DFT results

At the HSE06 hybrid DFT level, an O vacancy in amorphous In-Ga-Zn oxide (In:Ga:Zn = 2:1:3) (remark: a learned potential made the glass; probably too shallow; leaves out levels buried in the valence band; some of its traps are shallow in r2SCAN, and may ionise in a larger cell) shows a standard deviation over sites of the filled Kohn-Sham defect level (charge 0) of 0.40 eV.
At the HISS level, a single H atom trapped in an O vacancy in low-density amorphous InGaZnO4 (5.24 g cm⁻³) (remark: a learned potential made the glass; not checked against measurements; leaves out levels buried in the valence band; some of its traps are shallow in r2SCAN, and may ionise in a larger cell) shows a standard deviation over sites of the filled Kohn-Sham defect level (charge -1) of 0.45 eV.
At the DD-PBE0 level, an O vacancy holding one H in amorphous In-Zn oxide (In:Zn = 5:1) (remark: a learned potential made the glass; not checked against measurements; leaves out levels buried in the valence band; some of its traps are shallow in r2SCAN, and may ionise in a larger cell) shows a standard deviation over sites of the filled Kohn-Sham defect level (charge -1) of 0.32 eV.
According to HSE06 hybrid DFT, a-In-Ga-Zn-O (In:Ga:Zn = 3:1:1) containing an H_i defect (remark: a learned potential made the glass; not checked against measurements; leaves out levels buried in the valence band; some of its traps are shallow in r2SCAN, and may ionise in a larger cell) has a standard deviation over sites of the filled Kohn-Sham defect level (charge -1, as a hydroxyl beside two trapped electrons) of 0.37 eV.
At the HSE06 (relaxed in HSE06) level, an O vacancy in amorphous In-Ga-Zn oxide (In:Ga:Zn = 2:3:1) (remark: a learned potential made the glass; probably too shallow; leaves out levels buried in the valence band; some of its traps are shallow in r2SCAN, and may ionise in a larger cell) shows a standard deviation over sites of the filled Kohn-Sham defect level (charge 0) of 0.44 eV.
At the HSE06 hybrid DFT level, oxygen vacancy (V_O) in amorphous indium gallium oxide with In:Ga = 2:1 (remark: a learned potential made the glass; probably too shallow; leaves out levels buried in the valence band; some of its traps are shallow in r2SCAN, and may ionise in a larger cell) shows a standard deviation over sites of the filled Kohn-Sham defect level (charge 0) of 0.40 eV.
At the HISS level, an O vacancy holding one H in amorphous In-Ga oxide (In:Ga = 1:1) (remark: a learned potential made the glass; not checked against measurements; leaves out levels buried in the valence band; some of its traps are shallow in r2SCAN, and may ionise in a larger cell) shows a standard deviation over sites of the filled Kohn-Sham defect level (charge -1) of 0.56 eV.
At the HSE06 hybrid DFT level, H_i in a-Ga-Zn-O (Ga:Zn = 1:5) (remark: a learned potential made the glass; not checked against measurements; leaves out levels buried in the valence band; some of its traps are shallow in r2SCAN, and may ionise in a larger cell) shows a standard deviation over sites of the filled Kohn-Sham defect level (charge -1, as a hydroxyl beside two trapped electrons) of 0.43 eV.
According to HISS, H_i in a-Ga2O3 (remark: a learned potential made the glass; not checked against measurements; leaves out levels buried in the valence band; some of its traps are shallow in r2SCAN, and may ionise in a larger cell) has a standard deviation over sites of the filled Kohn-Sham defect level (charge -1, as a hydroxyl beside two trapped electrons) of 0.60 eV.
At the DD-PBE0 level, H_i in a-Ga-Zn-O (Ga:Zn = 1:2) (remark: a learned potential made the glass; not checked against measurements; leaves out levels buried in the valence band; some of its traps are shallow in r2SCAN, and may ionise in a larger cell) shows a standard deviation over sites of the filled Kohn-Sham defect level (charge -1, as a hydroxyl beside two trapped electrons) of 0.47 eV.
At the HISS level, a-In-Ga-Zn-O (In:Ga:Zn = 1:1:2) containing an H_i defect (remark: a learned potential made the glass; not checked against measurements; leaves out levels buried in the valence band; some of its traps are shallow in r2SCAN, and may ionise in a larger cell) shows a standard deviation over sites of the filled Kohn-Sham defect level (charge -1, as a hydroxyl beside two trapped electrons) of 0.51 eV.
At the DD-PBE0 level, one H atom captured in an O vacancy in a-InGaZnO_x (In:Ga:Zn = 1:3:2) (remark: a learned potential made the glass; not checked against measurements; leaves out levels buried in the valence band; some of its traps are shallow in r2SCAN, and may ionise in a larger cell) shows a standard deviation over sites of the filled Kohn-Sham defect level (charge -1) of 0.50 eV.
According to r2SCAN meta-GGA, O-site vacancy in amorphous quaternary In–Ga–Zn–O, In:Ga:Zn = 1:4:1 (remark: a learned potential made the glass; probably too shallow; leaves out levels buried in the valence band; some of its traps are shallow in r2SCAN, and may ionise in a larger cell) has a standard deviation over sites of the filled Kohn-Sham defect level (charge 0) of 0.34 eV.
According to HSE06 hybrid DFT, H_i in a-In-Zn-O (In:Zn = 1:3) (remark: a learned potential made the glass; not checked against measurements; leaves out levels buried in the valence band; some of its traps are shallow in r2SCAN, and may ionise in a larger cell) has a standard deviation over sites of the filled Kohn-Sham defect level (charge -1, as a hydroxyl beside two trapped electrons) of 0.38 eV.